Simulation summary

With vdW-DF-cx, we obtain for VS [Cmcm] a DOS within ~0.4 eV of E_F of 0.725 states/eV per atom. Calculations on C1 Nb1 Ti1 [P3m1] (P3m1 order with 50% unlike pairs) with DFT (r2SCAN) yield a DOS within ~0.4 eV of E_F of 0.750 states/eV per atom and an E_rel (reference: P3̄m1 ordering, 12% unlike pairs) of 9.500 meV per atom. Calculations on Nb2Fe3Co [P63/mmc] (at 12 GPa) with PBEsol+SOC yield a DOS within ~0.4 eV of E_F of 1.269 states/eV per atom, a largest single-site spin moment (m_max) of 0.780 μ_B and a maximum absolute site-resolved orbital moment m_orb of 0.018 μ_B. With DFT-LDA, we obtain for S10 Ti4 Zr1 [P3̄m1] a DOS within ~0.4 eV of E_F of 0.255 states/eV per atom. Calculations on Al1 O3 Ti1 [Pnma] (+1.5% biaxial strain in the (001) plane) with WC yield a DOS within ~0.4 eV of E_F of 0.437 states/eV per atom, a spin polarization near the Fermi level of 96.68 % and a largest single-site spin moment (m_max) of 0.817 μ_B. Calculations on Ba4ZrTaRu2O12 [R-3m] (-1% biaxial strain in the (0001) plane) with r2SCAN+D3(BJ) yield a DOS within ~0.4 eV of E_F of 0.227 states/eV per atom, a spin polarization near the Fermi level of -98.88 % and a largest single-site spin moment (m_max) of 0.945 μ_B. With hybrid DFT (HSE06), we obtain for La8Bi2Te4SeS [C2/m] a DOS within ~0.4 eV of E_F of 0.402 states/eV per atom. Calculations on 4Hc-tantalum diselenide (+6.75% shear strain between [11-20] and [0001]) with BEEF-vdW yield a DOS within ~0.4 eV of E_F of 0.661 states/eV per atom, an elastic strain energy of 0.896 meV per atom and a shear stress of -0.021 GPa. Calculations on C3 N2 Ti6 [C2/m] with hybrid DFT (HSE06) yield a DOS within ~0.4 eV of E_F of 0.272 states/eV per atom. With optB88-vdW, we obtain for Cd1 Cu2 Se1 Sn1 Te3 [Cm] a DOS within ~0.4 eV of E_F of 0.154 states/eV per atom. Calculations on Au3 C6 N6 Na1 Pd1 [P312] (at 8 GPa) with DFT (PBEsol) (remark: doubtful: the average over energy may be far from the value at the Fermi level itself, and can even change the other way) yield a DOS within ~0.4 eV of E_F of 0.335 states/eV per atom. With DFT (r2SCAN), we obtain for Ta4V6GeSi [P-3m1] (+2% biaxial strain in the (0001) plane) a DOS within ~0.4 eV of E_F of 1.045 states/eV per atom, an elastic strain energy of 9.527 meV per atom and a mean biaxial stress (tension positive) of 4.487 GPa. Calculations on Ge1 Pd1 Si1 [Pnma] with DFT (r2SCAN) yield a DOS within ~0.4 eV of E_F of 0.258 states/eV per atom. With vdW-DF3-opt2, we obtain for Ga4 Nb1 Rh6 Ti1 [Cmmm] a DOS within ~0.4 eV of E_F of 0.490 states/eV per atom. Calculations on Bi2 P2 Ti3 Zr1 [P3̄m1] (P3m1 order with 4% unlike pairs) with r2SCAN-L (remark: doubtful: a label or description may not fit the structure that was computed) yield a DOS within ~0.4 eV of E_F of 0.523 states/eV per atom. Calculations on As1 Pd2 Te3 [P3̄m1] with rev-vdW-DF2 yield a DOS within ~0.4 eV of E_F of 0.463 states/eV per atom. With DFT (r2SCAN), we obtain for Ag1 P1 Se1 [Pnma] (+1.6% biaxial strain in the (001) plane) a DOS within ~0.4 eV of E_F of 0.135 states/eV per atom, an elastic strain energy of 2.258 meV per atom and a mean biaxial stress (tension positive) of 0.997 GPa. With r2SCAN+rVV10, we obtain for NbWSe2Te2 [P3m1] (+1% biaxial strain in the (0001) plane) (remark: doubtful: the average over energy may be far from the value at the Fermi level itself, and can even change the other way) a DOS within ~0.4 eV of E_F of 0.431 states/eV per atom. With vdW-DF2, we obtain for TiAl2 [I41/amd] (+1% biaxial strain in the (001) plane) a DOS within ~0.4 eV of E_F of 0.466 states/eV per atom. Calculations on In2 Ir1 [Fddd] (+1.5% biaxial strain in the (001) plane) with hybrid DFT (HSE06) yield a DOS within ~0.4 eV of E_F of 0.420 states/eV per atom, an elastic strain energy of 6.298 meV per atom and a mean biaxial stress (tension positive) of 3.364 GPa. With hybrid DFT (HSE06), we obtain for O7 Y5 [C2/m] (+4.5% uniaxial strain along [010], other dimensions held) a DOS within ~0.4 eV of E_F of 0.129 states/eV per atom, an elastic strain energy of 22.73 meV per atom and a tension-positive uniaxial stress of 11.32 GPa. Calculations on Mo2 Se3 Te1 [Cm] with r2SCAN+D3(BJ) yield a DOS within ~0.4 eV of E_F of 0.247 states/eV per atom and an energy relative to the Pm ordering of 29.65 meV per atom. Calculations on Ag1 Se8 W6 [R3̄] with hybrid DFT (HSE06) yield a DOS within ~0.4 eV of E_F of 0.363 states/eV per atom. Calculations on Ca2 Ni11 Pd1 Ta2 [I4/mmm] with DFT (r2SCAN) yield a DOS within ~0.4 eV of E_F of 0.796 states/eV per atom. Calculations on C9 Si2 Sn1 [P4̄m2] (+2.4% uniaxial strain along [110]) with DFT (r2SCAN) yield a DOS within ~0.4 eV of E_F of 0.031 states/eV per atom, an elastic strain energy of 6.173 meV per atom and a tension-positive uniaxial stress of 9.846 GPa. With DFT (PBEsol), we obtain for Hf4TiNbN6 [P3m1] (+1.8% shear strain between [0001] and [1-100]) a DOS within ~0.4 eV of E_F of 0.332 states/eV per atom, an elastic strain energy of 2.500 meV per atom and a shear stress of 4.099 GPa. With DFT (r2SCAN), we obtain for Ca4PtAg [C2/c] (+2.4% biaxial strain in the (001) plane) a DOS within ~0.4 eV of E_F of 0.614 states/eV per atom, an elastic strain energy of 5.733 meV per atom and a mean biaxial stress (tension positive) of 1.274 GPa. Calculations on Co1 Ga5 La1 Ni1 [C2] with HSE12 yield a DOS within ~0.4 eV of E_F of 0.271 states/eV per atom. Calculations on Co1 Ge2 Ir2 Pt1 Si6 [Pm] with DFT (r2SCAN) yield a DOS within ~0.4 eV of E_F of 0.265 states/eV per atom. With DFT (r2SCAN), we obtain for Cs1 Se2 V1 [C2/c] (spins ferromagnetic) a DOS within ~0.4 eV of E_F of 0.615 states/eV per atom, a spin polarization near the Fermi level of 20.58 % and a largest single-site spin moment (m_max) of 1.153 μ_B. With DFT (r2SCAN), we obtain for Ge1 Rh4 Ti1 Zn2 [P4/mmm] (P4/mmm order with 67% unlike pairs) a DOS within ~0.4 eV of E_F of 0.375 states/eV per atom and an E_rel (reference: P4/mmm ordering, 100% unlike pairs) of 20.58 meV per atom. Calculations on Ca1 O3 W1 [Imma] with DFT (PBEsol) yield a DOS within ~0.4 eV of E_F of 0.441 states/eV per atom.